Calculated properties

## Pd2HgAg [C2/m, #12]
PBEsol results
density of states at the Fermi level: 0.446 states/eV per atom